monoclinic ordered K0.5Li0.5AlS2 (P21, #4); r²SCAN+rVV10; crystallographic density Dx 2.07 g/cm^3; ΔE vs. competing phases 87 meV/atom; crystal binding energy relative to isolated atoms 4.21 eV atom⁻¹
orthorhombic Cs2RbAu3 (Immm, #71); DFT (r2SCAN); mean atomic volume 39.5 A^3/atom